Formula & Space group & System & Method & Remark & Resistivity ρ at 300 K [micro-ohm cm] \\
\hline
Hf3ZrMo2N6 & P-6m2 & - & r2SCAN meta-GGA & doubtful & 201.8 \\
orthorhombic TiAgAl & Immm & - & r2SCAN meta-GGA & - & 44.6 \\
trigonal Ru$_2$CuAl$_3$ & P3m1 & fixed Ag$_2$CuAl$_3$ cell & r2SCAN meta-GGA & - & 100.0 \\
monoclinic Ta$_3$CuAl$_2$ & P2/m & - & r2SCAN meta-GGA & - & 23.6 \\
tetragonal Ti$_2$MoAl & P4/mmm & - & r2SCAN meta-GGA & - & 27.4 \\
corundum-type Ti$_2$O$_3$ & R-3c & - & DFT (PBEsol) & doubtful & 124.3 \\
LaPd2Al & Pmmn & on the lattice of SrPd2Al & r2SCAN meta-GGA & - & 38.0 \\
orthorhombic La$_2$CaNi$_2$ & Cmmm & - & DFT (PBEsol) & - & 43.3 \\
tetragonal TaPtAl & I4mm & - & DFT (PBEsol) & - & 17.4 \\
tetragonal MgHfGa$_2$ & P4/mmm & - & r2SCAN meta-GGA & - & 10.4 \\
cubic MgRh$_2$In & Fm-3m & - & r2SCAN meta-GGA & - & 3.8 \\
Ag6InSb & P-6m2 & - & r2SCAN meta-GGA & - & 14.3 \\
monoclinic HfZr$_2$TiN$_2$ & Pm & - & r2SCAN meta-GGA & - & 33.8 \\
hexagonal TiHfCAs & P6$_3$mc & fixed TiNbCAs cell & r2SCAN meta-GGA & - & 37.3 \\
cubic V$_3$Re & Fm-3m & - & DFT (PBEsol) & - & 8.1 \\
tetragonal ScRhPtSn & I-4m2 & - & r2SCAN meta-GGA & - & 38.2 \\
trigonal Sc$_3$N$_2$ & P-3m1 & - & DFT (PBEsol) & - & 16.2 \\
orthorhombic AgTaWMo & Pmmm & - & r2SCAN meta-GGA & - & 30.1 \\
tetragonal HfIr$_2$Ga & I4/mmm & - & r2SCAN meta-GGA & - & 10.0 \\
Sc4As3Se & Cmmm & - & r2SCAN meta-GGA & - & 16.6 \\
tetragonal ScAg$_2$Sb & P4/mmm & - & DFT (PBEsol) & - & 20.6 \\
tetragonal SrCu$_2$GeSi & I4mm & fixed SrAg$_2$GeSi cell & r2SCAN meta-GGA & - & 21.4 \\
Ti4AlN2S & P-6m2 & - & DFT (PBEsol) & - & 29.3 \\
half-Heusler MgNiSb & - & - & DFT (PBEsol) & - & 8.0 \\